Calculations on Ti₂ZrPb₃O₉ in P4mm ((001) biaxial strain, ε = +1.5%) with PBEsol yield a m_e* of 0.83 m0.
With PBEsol, we obtain for SnGeTi₂O₈ in P3 (under 3 GPa pressure) a m_e* of 1.48 m0.
With PBEsol, we obtain for yttrium orthoaluminate (YAlO₃) in Imma (uniaxially strained by +1.5% along [001], zero transverse strain) a m_e* of 0.80 m0.
With vdW-DF-cx, we obtain for BTiN₂Cl in I4̄m2 a m_e* of 1.58 m0.